BN, recoiling B atom, hexagonal BN structure, bonded to 3 N, 192-atom cell at 0 K, at r2SCAN+rVV10's lattice, kicked along [-1 0.31 0.69 0.57], 47° from pointing at a bonded neighbour, on a line that passes 0.8 Å from the N atom 4.0 Å ahead, one trajectory after a recoil of 42.8 eV by r2SCAN molecular dynamics -> potential energy increase ΔU with respect to the ideal lattice after 2.04 fs 4.98 eV, potential energy increase ΔU with respect to the ideal lattice after 3.29 fs 8.68 eV, potential energy increase ΔU with respect to the ideal lattice after 4.62 fs 10.08 eV, potential energy increase ΔU with respect to the ideal lattice after 6.97 fs 13.32 eV, potential energy increase ΔU with respect to the ideal lattice after 10.51 fs 18.47 eV, potential energy increase ΔU with respect to the ideal lattice after 15.06 fs 30.78 eV
disilicon dinitride oxide (Si$_2$N$_2$O), recoil event initiated on the nitrogen sublattice, sinoite-type, a > b > c, coordinated by 3 Si, 200-atom cell, T = 0 K, initial velocity along [-0.17 1 -0.64], 54° from a bond vector toward a neighbor, aimed to miss the Si atom 1.0 Å ahead by 1.4 Å, one run at a recoil energy of 17.2 eV by r2SCAN molecular dynamics -> potential energy increase ΔU with respect to the ideal lattice after 2.92 fs 2.76 eV, potential energy increase ΔU with respect to the ideal lattice after 3.66 fs 3.86 eV, potential energy increase ΔU with respect to the ideal lattice after 5.18 fs 5.97 eV, potential energy increase ΔU with respect to the ideal lattice after 7.68 fs 8.29 eV, potential energy increase ΔU with respect to the ideal lattice after 11.63 fs 10.61 eV, potential energy increase ΔU with respect to the ideal lattice after 18.15 fs 12.61 eV
GaSb (space group F-43m), recoiling Ga atom, bonded to 4 Sb, 144-atom cell at 0 K, kicked about 3° off [100], 53° from pointing at a bonded neighbour, on a line that passes 2.0 Å from the Sb atom 4.7 Å ahead, one trajectory after a recoil of 13.1 eV by r2SCAN molecular dynamics -> potential energy increase ΔU with respect to the ideal lattice after 6.76 fs 0.62 eV, potential energy increase ΔU with respect to the ideal lattice after 8.67 fs 0.98 eV, potential energy increase ΔU with respect to the ideal lattice after 12.59 fs 1.84 eV, potential energy increase ΔU with respect to the ideal lattice after 18.79 fs 3.16 eV, potential energy increase ΔU with respect to the ideal lattice after 25.42 fs 4.00 eV, potential energy increase ΔU with respect to the ideal lattice after 39.62 fs 4.02 eV
gallium nitride (GaN) (space group P6$_3$mc), recoil event initiated on the nitrogen sublattice, WZ, PKA coordinated by 4 Ga, 192 atoms, 0 K, [-1 0.57 0.43 0.55] recoil, 33° to a PKA→bonded neighbor vector, impact parameter b = 1.1 Å for Ga 1.6 Å downrange, single run, E$_{PKA}$ = 17.2 eV by r2SCAN molecular dynamics -> potential energy increase ΔU with respect to the ideal lattice after 27.06 fs 12.39 eV, potential energy increase ΔU with respect to the ideal lattice after 39.56 fs 13.79 eV, potential energy increase ΔU with respect to the ideal lattice after 58.59 fs 13.26 eV, potential energy increase ΔU with respect to the ideal lattice after 86.89 fs 13.08 eV, potential energy increase ΔU with respect to the ideal lattice after 132.47 fs 12.79 eV, potential energy increase ΔU with respect to the ideal lattice after 195.63 fs 11.94 eV
antimony telluride (Sb$_2$Te$_3$), recoil event initiated on the tellurium sublattice, tetradymite structure, recoil atom with 6 Sb bonds, 140-atom supercell at 0 K, r2SCAN+rVV10 equilibrium lattice, kicked along [0.61 -1 0.39 -0.08], 37° off the nearest bond, line of flight 1.6 Å from the Te atom 4.0 Å ahead, one trajectory, recoil energy 20.6 eV by r2SCAN molecular dynamics -> potential energy increase ΔU with respect to the ideal lattice after 7.03 fs 0.32 eV, potential energy increase ΔU with respect to the ideal lattice after 11.11 fs 0.84 eV, potential energy increase ΔU with respect to the ideal lattice after 17.35 fs 2.18 eV, potential energy increase ΔU with respect to the ideal lattice after 23.87 fs 4.22 eV, potential energy increase ΔU with respect to the ideal lattice after 35.93 fs 6.98 eV, potential energy increase ΔU with respect to the ideal lattice after 52.87 fs 7.85 eV
WSe2, recoiling W atom, 2H polytype, bonded to 6 Se, 150-atom cell at 0 K, at r2SCAN+rVV10's lattice, kicked along [-1 0.5 0.5 0.29], 24° from pointing at a bonded neighbour, on a line that passes 1.0 Å from the Se atom 2.3 Å ahead, one trajectory after a recoil of 35.7 eV by r2SCAN molecular dynamics -> potential energy increase ΔU with respect to the ideal lattice after 95.71 fs 23.51 eV, potential energy increase ΔU with respect to the ideal lattice after 144.13 fs 25.36 eV, potential energy increase ΔU with respect to the ideal lattice after 210.34 fs 26.62 eV, potential energy increase ΔU with respect to the ideal lattice after 314.38 fs 26.01 eV, potential energy increase ΔU with respect to the ideal lattice after 471.88 fs 24.47 eV, potential energy increase ΔU with respect to the ideal lattice after 704.38 fs 21.75 eV
IGZO (InGaZnO$_4$), recoil event initiated on the oxygen sublattice, layered Ga/Zn-ordered phase, b < a < c, coordinated to 1 Ga + 3 In, 182 atoms, T = 0 K, direction about 3° from [-100] at 28° to the closest bond, passing 1.1 Å from the In atom 2.0 Å along the path, one run at 22.6 eV recoil by PBEsol on r2SCAN geometries (remark: not checked against measurements; may be off, as a trajectory didn't conserve energy well; may depend on the k-points and the cell's size) -> maximum potential energy along the trajectory relative to the perfect crystal 14.14 eV